- Ti5Re8Cu (space group P4/mmm): r2SCAN meta-GGA enthalpy of formation -0.3 eV atom⁻¹
- NaGeN (space group P63mc): r2SCAN meta-GGA enthalpy of formation -0.2 eV atom⁻¹
- HfScTe3 (space group P3m1): r2SCAN meta-GGA enthalpy of formation -1.1 eV atom⁻¹
- MoSb2O6 (space group Fmm2): r²SCAN+U enthalpy of formation -1.7 eV atom⁻¹
- Ga3Mg7 (space group P63mc): r2SCAN meta-GGA enthalpy of formation -0.1 eV atom⁻¹
- Al8Ga4SrO19 (space group P63/mmc): r2SCAN meta-GGA enthalpy of formation -3.0 eV atom⁻¹
- Zr2PbCaO6 (space group Pmc21): r2SCAN meta-GGA enthalpy of formation -3.1 eV atom⁻¹
- Be3TeS2 (space group Cmc21): r²SCAN+rVV10 enthalpy of formation -0.9 eV atom⁻¹
- Ba3Be4Si4B4O21 (space group Pmn21): r2SCAN meta-GGA enthalpy of formation -3.0 eV atom⁻¹
- Hg2Ta2O7 (space group Fd-3m): HSE06 hybrid DFT enthalpy of formation -2.0 eV atom⁻¹
- PtCdBi (space group F-43m): r²SCAN+rVV10 enthalpy of formation -0.3 eV atom⁻¹
- BeTi3B6O16 (space group R3m): r²SCAN+U enthalpy of formation -2.8 eV atom⁻¹
- Sc3NaS4 (space group R-3m): r2SCAN meta-GGA enthalpy of formation -2.1 eV atom⁻¹
- Zr8Hf7GeO32 (space group P-42m), no spin: HSE06 hybrid DFT enthalpy of formation -3.5 eV atom⁻¹
- InZn2PS2 (space group Cmc21): r²SCAN+rVV10 enthalpy of formation -0.7 eV atom⁻¹
- Li3B2 (space group R-3m): r²SCAN+rVV10 enthalpy of formation -0.1 eV atom⁻¹
- Y2Ag7O2Br7Cl2 (space group I4/mmm): r2SCAN meta-GGA enthalpy of formation -1.3 eV atom⁻¹
- Sr2CsI5 (space group P21/c): HSE06 hybrid DFT enthalpy of formation -1.9 eV atom⁻¹
- La6MgIn (space group P-6m2): r2SCAN meta-GGA enthalpy of formation -0.2 eV atom⁻¹
- WTaB2 (space group I-4m2): r2SCAN meta-GGA enthalpy of formation -0.6 eV atom⁻¹
- FeYCsS3 (space group Cmcm): r²SCAN+rVV10 enthalpy of formation -1.6 eV atom⁻¹
- Hg2PoS (space group I-42d): r²SCAN+rVV10 enthalpy of formation -0.1 eV atom⁻¹
- OsSi (space group F-43m): HSE06+D3 enthalpy of formation 0.8 eV atom⁻¹ [expt.: OsSi (P213): formation enthalpy = -65.2 kJ/mol (298 K)]
- GaS (space group P2/m): r2SCAN meta-GGA enthalpy of formation -0.7 eV atom⁻¹ [expt.: GaS (P63/mmc): formation enthalpy = -194.1 kJ/mol (298 K)]
- BeGeN2 (space group Pna21): r2SCAN meta-GGA enthalpy of formation -0.8 eV atom⁻¹
- Ir2MgSc (space group Fm-3m): r2SCAN meta-GGA enthalpy of formation -0.8 eV atom⁻¹
- Ga8Fe17Ta7 (space group I4mm): r2SCAN meta-GGA enthalpy of formation -0.1 eV atom⁻¹
- TaTi2HfN4 (space group P63/mmc): r2SCAN meta-GGA enthalpy of formation -1.7 eV atom⁻¹
- Cr3BO6 (space group Pnma): r²SCAN+U enthalpy of formation -2.4 eV atom⁻¹
- Cu2ZnTiTe4 (space group P-42m): r2SCAN meta-GGA enthalpy of formation -0.5 eV atom⁻¹
- AlCuGeSiAs4 (space group I-4): HSE06 hybrid DFT enthalpy of formation -0.2 eV atom⁻¹
- NdNOF4 (space group P21/m): r²SCAN+rVV10 enthalpy of formation -2.8 eV atom⁻¹